Simulation summary

| Formula | Case | Method | Remark | Initial-state Ga 1s core-level shift (CLS) from the mean Ga binding energy in the defect-free film [eV] | Ga 1s binding energy shift without final-state effects, relative to the same atom in the absence of the defect [eV] |
|---|---|---|---|---|---|
| amorphous InGaZnO4 | Ga atom (bonded to 4 O; 3.45 Å from the defect) at an O vacancy (charge +2; the missing O was bonded to 3 In and 1 Ga; nearest metals Ga at 2.2 Å, In at 2.2 Å, In at 2.3 Å, In at 2.6 Å and Ga at 3.4 Å) | r²SCAN | not checked against measurements; a learned potential made the glass; without the cell's charged background, about 0.2 eV higher per unit of positive charge; with the core hole its sign may differ | 0.00 | 0.09 |